Calculated properties

When a v_Au^{0} center in Sr2Pt3AuSi4 (strontium platinum gold silicide) (P-4m2, No. 115) (periodic cell with 40 atoms) is calculated with OFR2, the density of states within about 0.4 eV of the Fermi level is 0.444 states/eV per atom. When NbCuSe2 (P63mc) is calculated with DFT-PBEsol, the density of states within about 0.4 eV of the Fermi level is 0.100 states/eV per atom.